Calculations on the etch step (*N)2(*NH)Si(CH3) + HF(g) + H2O(g) → (*N)2(*NH)SiF + CH4(g) + H2O(g) (HF replacing CH3, with H2O as the proton's relay) on β-Si3N4(0001) with 6.0 NH2 and 6.0 NH per nm² (1.50 nm² cell) with HSE06-D3(BJ)//r2SCAN+rVV10 with a ωB97M-V cluster correction (remark: not checked against measurements) yield a total binding energy of the two coadsorbed reactants relative to the free molecules and surface (negative if bound) of -1.20 eV, a relative energy of the separated products (separated reactants = 0) of -1.75 eV, a ΔE$_{rxn}$ from isolated reactants to adsorbed products (before desorption) of -2.17 eV and a total desorption energy of the two gaseous products of 0.42 eV.
With RPBE//r2SCAN+rVV10, we obtain for the etch step (*Si)GeHF2 + HF(g) + H2O(g) → *SiH + GeHF3(g) + H2O(g) (HF breaking the last Ge-Si back bond, with H2O as the proton's relay) on Si(111), with one H on each top Si atom (1.15 nm² cell) (remark: not checked against measurements) a total binding energy of the two coadsorbed reactants relative to the free molecules and surface (negative if bound) of -0.28 eV, a relative energy of the separated products (separated reactants = 0) of -0.28 eV, a ΔE$_{rxn}$ from isolated reactants to adsorbed products (before desorption) of -0.13 eV and a total desorption energy of the two gaseous products of -0.15 eV.
With rev-vdW-DF2//r2SCAN+rVV10, we obtain for the etch step (*O)3SiF + HF(g) + H2O(g) → (*O)2SiF2 + *OH + H2O(g) (HF breaking the Si-O back bond, with H2O as the proton's relay) on low-cristobalite SiO$_2$(101) surface with 4.9 F per 100 Å² (simulation cell of 1.63 nm²) (remark: not checked against measurements) a total binding energy of the two coadsorbed reactants relative to the free molecules and surface (negative if bound) of -0.84 eV, a relative energy of the separated products (separated reactants = 0) of 0.20 eV, a rxn energy (sep. reactants → sep. products, best site found) of -0.30 eV and a ΔE$_{rxn}$ from isolated reactants to adsorbed products (before desorption) of -0.39 eV.
With ωB97M-V//r2SCAN+rVV10 with a CCSD(T) cluster correction, we obtain for the etch step (*Ge)(*GeH)(*Si)SiH + H2O(g) + H2O(g) → (*Ge)(*GeH)(*Si)Si(OH) + H2(g) + H2O(g) (H2O replacing H, with a second H2O as the proton's relay) on Si$_{0.5}$Ge$_{0.5}$(100) (2×1) reconstruction with one H on each atom of the dimers (starting geometry around one Si atom: bonds of 1.49 Å (Si-H), 2.36 Å (Si-Si), 2.40 and 2.45 Å (Si-Ge), in a cell of 1.22 nm²) (remark: not checked against measurements; one random arrangement of the alloy) a total binding energy of the two co-adsorbed molecules before reaction (negative if bound) of -0.64 eV, a ΔE$_r$ from isolated reactants to desorbed products of -0.55 eV, an energy of reaction from the isolated reactants to the adsorbed products, without desorption of -1.06 eV and a total desorption energy of both gaseous products of 0.51 eV.
With HSE06-D3(BJ)//r2SCAN+rVV10, we obtain for the etch step (*Ge)(*GeH)2GeH + H2O(g) + H2O(g) → (*GeH)2GeH(OH) + *GeH + H2O(g) (H2O breaking the Ge-Ge back bond, with a second H2O as the proton's relay) on slab of Ge(110) whose top-layer atoms are each capped with one H (simulation cell of 1.36 nm²) (remark: not checked against measurements) a total binding energy of the two coadsorbed reactants relative to the free molecules and surface (negative if bound) of -0.50 eV, a relative energy of the separated products (separated reactants = 0) of 0.73 eV, a rxn energy (sep. reactants → sep. products, best site found) of 0.67 eV, a ΔE$_{rxn}$ from isolated reactants to adsorbed products (before desorption) of 0.64 eV and a desorption energy of the gas-phase product of 0.09 eV.